Crystal; Symmetry; Case; Theory; Remark; Result
amorphous Ga-Zn oxide (Ga:Zn = 1:1); -; O atom (bonded to 1 Ga and 2 Zn at 1.83 to 1.99 Å) (the higher in coupling of 2 such), defect-free, quenched sample 7; r2SCAN with semicore states; "such values missed their lab check; a learned potential made the glass"; ¹⁷O quadrupolar coupling constant C_Q 3.89 MHz
IrSi; Pnma; solute W atoms, element-rich limits at μ_i = μ_i(pure element) or where a vacancy formation energy reaches zero, other compounds neglected; PBEsol on r2SCAN geometries; "the same calculation in r2SCAN missed its lab check; this route is in doubt"; "equilibrium E_a for Ir-vacancy-assisted diffusion from the ground-state site, Ir-rich 5.48 eV; Q (V_Ir mechanism, equilibrium, Si-rich, from the most stable site) 3.57 eV"
Nb₃Al; Pm3̄n; freestanding 0.59-nm-diameter nanowire oriented along the [100] direction, periodic Al₂Nb₆ cell of 8 atoms, current parallel to the wire, at 300 K; RPBE on rescaled r2SCAN geometries; "not checked against measurements; functionals differ widely on its moments"; "ballistic conductance G with a rigid -0.2 eV shift of the Fermi level 3.07 G₀; ballistic conductance G with a rigid -0.1 eV shift of the Fermi level 3.49 G₀; ballistic conductance G with a rigid +0.1 eV shift of the Fermi level 4.45 G₀; ballistic conductance G with a rigid +0.2 eV shift of the Fermi level 3.56 G₀"
CuAl₂; I4/mcm; random distribution of Cl on the Al sublattice, 2.9 defects per 100 lattice sites, i.e. 4% of the Al sublattice; DFT-PBEsol; many defects may have changed form on relaxing; "RMS atomic displacement from lattice sites 0.24 Å; maximum principal strain across cells, referenced to the volume-matched perfect crystal, with an uncertainty of up to 2 percentage points 0.5 %"
Cl loss from SiHCl₃* to give SiHCl₂* and Cl* on the Si-terminated (101̄2) facet of NbSi₂ already carrying 13.7 Si adatoms per nm²; -; slab cell with a surface area of 1.53 nm²; harmonic transition-state theory on rev-vdW-DF2; "this method missed its lab check on clean surfaces' barriers; the surface itself rearranges; the layer has a lower arrangement that the search missed"; 300 °C reverse rate constant per site at unit coverages, log10(k/s⁻¹) -3.1
bare rutile SnO2(110); -; etch step NF3(g) → 2 F (each on 1 Sn) + NF (on 1 O) (NF3 breaking its N-F bond), 1.29 nm² cell; HSE06-D3(BJ)//r2SCAN+rVV10; sensitive to the slab's thickness; "calculated pre-reaction bandgap of the thin slab with surface states 2.39 eV; highest occupied orbital energy of the initial slab on the absolute vacuum scale -8.66 eV; slab conduction band minimum (CBM) including surface states, relative to vacuum, before reaction -6.28 eV; calculated band gap of the thin slab at the transition state, including surface states 2.44 eV; calculated thin-slab energy gap with the products still on the surface, taking surface states into account 2.35 eV"
aqueous equilibrium [Cd(C6H4O2)(H2O)3] + C6H4O2²⁻ ⇌ [Cd(C6H4O2)2(H2O)2]²⁻ + H2O; -; ligand, in any protonation state: catecholate; PBE0-D3(BJ)/SMD//B3LYP-D4 with 12 explicit outer waters; "the same calculation in ωB97M-V/SMD missed its lab check; the method's mean absolute error on like measurements is 3.3 log units"; base-10 logarithm of the binding constant K at 25 °C 5.6
4H-SiC; P6₃mc; chlorine–titanium complex (Cl_C–Ti_Si), 4H polytype, charge 0, spin 1/2, on the quasi-cubic site of C and the quasi-cubic site of Si, about Cs symmetry, nucleus: C with 3 Si at 1.84 to 1.87 Å and 1 Ti at 1.96 Å, 1.96 Å from the atom with the most spin; DFT-HSE06; the ground state is unsure; "A_iso(¹³C) -9.11 MHz; axial component b of the carbon-13 hyperfine tensor (A∥ = a + 2b) 0.75 MHz; integrated spin magnetization in the atom's Voronoi volume -0.012 electrons; PAW-sphere s spin population of the atom -0.002 electrons; spin-up minus spin-down p occupation in the atom's PAW sphere -0.015 electrons"
aqueous complexation reaction [Ga(C₆H₅N₃)(H₂O)₅]3+ + C₆H₅N₃ = [Ga(C₆H₅N₃)₂(H₂O)₄]3+ + H₂O; -; ligand, in any protonation state: benzotriazole; ωB97M-V/SMD//B3LYP-D4 with no outer waters; "this method missed its lab check; the method's mean absolute error on like measurements is 9.3 log units"; "base-10 logarithm of the binding constant K at 25 °C 1.5; ΔG° of reaction at 25 °C -8.5 kJ/mol"
EtCp–SiH bond scission in adsorbed cyclo[C(CH₂CH₃)(SiH)CHCHCHCH] on Co/Si-terminated CoSi₂(110) (both fragments adsorbed); -; -; RPBE//rev-vdW-DF2; -; transition-state energy relative to the adsorbed reactant 0.63 eV
alpha-quartz GeO₂; -; substitutional magnesium impurity at the germanium site, charge +1, spin 3/2, about C2 symmetry, nucleus: O with 1 Ge at 1.75 Å and 1 Mg at 1.90 Å, 3.06 Å from the atom with the most spin, mean of 2 alike; PBEsol on HSE06 geometries; "a lower, rearranged state exists; the ground state is unsure"; "¹⁷O isotropic hyperfine coupling constant -4.85 MHz; anisotropic ¹⁷O hyperfine coupling constant b (A∥ = a + 2b) -21.4 MHz; e²qQ/h for ¹⁷O 6.80 MHz; integrated spin magnetization in the atom's Voronoi volume 0.480 electrons"
gaseous VH3; -; name: vanadium trihydride; binary-encounter-Bethe (BEB) theory on Hartree-Fock orbitals with an ωB97M-V threshold; "not checked against measurements; its ionization threshold is unsure"; "total electron-impact ionization cross section at 10 eV 0.0223 Å²; total electron-impact ionization cross section at 12 eV 0.231 Å²; total electron-impact ionization cross section at 15 eV 1.24 Å²"
Li on Ta's site in amorphous Ta40W35Si25; -; mean over sites; DFT-r2SCAN; "not checked against measurements; a learned potential made the glass; only 2 sites gave a value"; site-substitution energy against elemental bulk Li and Ta 1.01 eV
cathodic half-reaction [GeF(OH)₅]²⁻ + 2 H⁺ + 2 e⁻ → [GeOF(OH)]²⁻ + 3 H₂O in aqueous medium; -; -; ωB97M-V/SMD//B3LYP-D4 with 12 explicit outer waters plus a DLPNO-CCSD(T) correction found without them; the method's mean absolute error on like measurements is 0.08 V; E° vs SHE -0.22 V
the reaction Zn(C2H5)(dmap)* → Zn(C2H5)* + dmap* on Ni(111); -; dmap: 1-dimethylamino-2-propoxide; rev-vdW-DF2; this method puts whole depositions too far uphill; energy of reaction with all species adsorbed separately -0.35 eV
clean (100) facet of the cubic polymorph of TaN (distorted structure); -; "Co atom (bonded to 5 C; one of 2 alike) of intact adsorbed dicobalt hexacarbonyl tert-butylacetylene, adsorbed at a surface density of 0.65 × 10¹⁴ per cm²"; r2SCAN+rVV10; "the thin slab distorts; the surface is metastable, as it has a lower form; a lower magnetic state wasn't used; partly dissociated, with a bond stretched by over 18%"; "minimum Co–C bond length 1.74 Å; length of the longest cobalt–carbon bond 2.06 Å; height h above the top non-H atom of the adsorbate-free slab 2.6 Å"
a-In₂O₃; -; "O atom (of a hydroxyl; neighbours In at 2.22 Å (which has 5 O), In at 2.30 Å (6 O), In at 2.38 Å (6 O); H at 0.980 Å; 0.98 Å from the defect) at interstitial H (charge +1; as a hydroxyl; nearest metals In at 2.4 Å, In at 2.6 Å, In at 2.7 Å, In at 2.9 Å and In at 3.0 Å)"; LAK ΔSCF on r2SCAN geometries; "a learned potential made the glass; without the cell's charged background, about 0.2 eV higher per unit of positive charge"; core-electron binding energy shift ΔCEBE of O 1s from the O mean in the defect-free film 1.73 eV
ordered Hf₀.₅Zr₀.₅O₂; Pc; gallium–vacancy complex (Ga_Hf–V_O), on the O sublattice with 2 Hf and 1 Zr neighbours, average bond length 2.11 Å, total magnetization 1 μB for q = +2 and 0 μB for q = +1; DFT-HSE06; such energies were too low in their lab check; vertical photoluminescence energy for electron capture at charge +2 3.68 eV
hydroxylated m-ZrO₂(001) slab carrying 7.5 bridging OH groups per square nanometre; -; reaction O-H* + ZnEt2 → O-ZnEt* + C2H6 (first ligand exchange), A_cell = 1.07 nm²; HSE06-D3(BJ)//r2SCAN+rVV10; -; vacuum-aligned lowest empty level of the slab after reaction and purge of any gaseous product -2.45 eV
Si₂N₂O-on-silicon system with (001) substrate orientation; -; "Si atom (bonded to 1 O at 1.60 Å, 2 N at 1.72 to 1.76 Å and 1 Si at 2.59 Å; 1.4 Å from the defect's centre; 1.6 Å into the amorphous Si2N2O from the interface) at an O vacancy (charge 0; 2.8 Å into the amorphous Si2N2O from the interface) in a stack"; r2SCAN ΔSCF on HSE06 geometries; "atoms' shifts narrowly missed their lab check; one small model of the interface; the frozen core made Si's shifts 12% too large in test molecules; includes this model's interface dipole"; BE(Si 2p) − mean BE(Si 2p inside defect-free Si) 2.45 eV
TaSi₂; P6₂22; free-standing (101̄0) slab, 0.37 nm thick,, 5-layer slab, Si-terminated on both sides, outermost Si–Si interlayer spacing 0.66 Å before relaxation, transport along [0001] at 300 K; PBEsol + non-self-consistent spin-orbit coupling on rescaled r2SCAN geometries; not checked against measurements; "Sharvin conductance per unit width with E_F shifted by -0.2 eV 2.00 G₀/nm; Sharvin conductance per unit width with E_F shifted by -0.1 eV 1.95 G₀/nm; Sharvin conductance per unit width with E_F shifted by +0.1 eV 2.01 G₀/nm; Sharvin conductance per unit width with E_F shifted by +0.2 eV 1.79 G₀/nm"
α-cristobalite SiO₂(101) with a surface OCH₃ density of 4.9 nm⁻²; -; "Al atom (in C2H6Al; bonded to 2 C, and to 2 O of the surface) of reacted AlMe3 (split into C2H6Al (on O) and C2H6 (with CH3 from the slab, with no bond to the surface)), adsorbed at a surface density of 0.61 × 10¹⁴ per cm²"; PBEsol ΔSCF on r2SCAN+rVV10 geometries; "not checked against measurements; other products may be lower"; binding-energy shift ΔE_B of the Al 2p3/2 level relative to Al with 3 C neighbors in gaseous Me3Al -1.61 eV
InGaZnO₄; P2/m; silicon–vacancy complex (Si_Ga–V_Ga), cation-ordered structure, total magnetic moment 1 μB for q = -1 and 0 μB for q = -2, metastable configuration at q = -1; DD-r2SCAN; one charge is never the lowest (negative U); "total mass-weighted distortion ΔQ (-1/-2) 3.60 amu^½ Å; largest shift in atomic position between the relaxed -1 and -2 charge states 0.21 Å"
AlCl₃ on Al/Ir-terminated IrAl(110) with 3.9 preadsorbed Al atoms/nm²; -; slab cell with a surface area of 1.02 nm²; rev-vdW-DF2; it may split as it lands; "shortest bond from adsorbate Al to surface Al 2.59 Å; shortest interfacial Cl–Al bond, adsorbate Cl to surface Al 2.22 Å; max. Al-Cl bond length (adsorbate) 2.51 Å"
Hf(N(CH3)2)(NH3)Cp adsorbed on Hf/N-terminated HfN(100); -; -; optB88-vdW//rev-vdW-DF2; the same calculation in rev-vdW-DF2 missed its lab check; formation energy w.r.t. Hf(s) + CH₄(g) + NH₃(g) + H₂(g) 4.17 eV
bare monoclinic-phase HfO₂ (001) substrate; -; "surface Hf atom (bonded to 4 O, and to 2 O of the adsorbate; 0.8 Å below the adsorbate-free surface's top heavy atom) beside intact adsorbed CoCp(CO)2, adsorbed at a surface density of 0.95 × 10¹⁴ per cm²"; PBEsol ΔSCF on r2SCAN+rVV10 geometries; "its lab check passed, but had no case like this; the surface is metastable, as it has a lower form; its calibration, in a metal, may not carry over; a bond of the surface opens; less sure, as electrons probably drifted into a level that the hole pulls down; less sure for a transition metal in a compound"; Hf 4f7/2 core-level binding energy (CLBE, from the surface's pre-adsorption vacuum level, aligned to one measured peak) 21.69 eV
amorphous Si₃N₄ with NH₂ and NH (rearranged configuration); -; one impact of a neutral 35 eV Ar atom, incident normal to the surface, aimed at a point 0.1 Å from the highest Si atom, on a line 0.60 Å from H 0.7 Å above the top and 0.66 Å from N at the top, slab at 0 K, depths below the host's highest atom, with negative values above it; r2SCAN molecular dynamics; "the total energy wasn't well conserved; one trajectory, not a mean; a learned potential made the glass"; "projectile KE after 1 fs 35.01 eV; projectile KE after 6 fs 34.93 eV; projectile KE after 11 fs 33.93 eV; projectile KE after 16.1 fs 28.46 eV; projectile KE after 21.2 fs 18.69 eV; projectile KE after 22.6 fs 16.45 eV"
wurtzite GaN; P63mc; Fe on Ga's site next to Mg on Ga's site, charge -1, spin 5/2, about Cs symmetry; r2SCAN on HSE06 geometries; -; "sum of Fe atomic spin populations 3.98 electrons; sum of Ga atomic spin populations 0.12 electrons; sum of Mg atomic spin populations 0.01 electrons; sum of N atomic spin populations 0.89 electrons"
WN; Pm-3m; O trapped at a vacancy of N, O next to 4 W; DFT-r2SCAN; rough, from a coarse k-mesh; Ω_rel 0.2 Å3
the aqueous cleavage of the Sn-O bond of Sn(OH)3-OSn(OH)3 (a cluster model of SnO2) by H3PO4; -; 4 further explicit waters, etchant at 1 mol/L, a path on which the metal first binds the new group; ωB97M-V/SMD//B3LYP-D4; "this method missed its lab check; rough, as its top isn't a saddle; the metal has fewer neighbors than in many solids, so may react far more easily than its film; the metal may hold too few waters; ωB97M-V's barriers on metals are below measured ones; forms with a further bridge, which can be much lower, were left out"; "gas-phase ΔE_el part of the activation Gibbs energy at 25 °C 138.1 kJ/mol; ΔΔG‡_solv (continuum model, 25 °C) -77.0 kJ/mol; zero-point correction to the Gibbs free energy barrier at 25 °C -12.5 kJ/mol; thermal enthalpy part of the Gibbs energy barrier at 25 °C 2.1 kJ/mol; entropic barrier −TΔS‡ at 25 °C -6.0 kJ/mol"
CH₂CHCHCH* + O* → CH₂CHCCH* + OH* step on the (100) surface of Rh; -; -; optB88-vdW//rev-vdW-DF2; not checked against measurements; energy of reaction with all species adsorbed separately -0.31 eV
GeS₂ (amorphous); -; reaction Ge-S + HBr → Ge-Br + H-S of one molecule with one Ge-S bond, one representative site, d(Ge–S) = 2.27 Å, ∠Ge–S–Ge = 82°, attacked Ge bound to 4 S, leaving S to 2 Ge; PBE0-D3(BJ) on r2SCAN+rVV10 geometries; "not checked against measurements; a learned potential made the glass"; energy of the pre-reaction complex relative to the gas-phase molecule and the bare glass -0.42 eV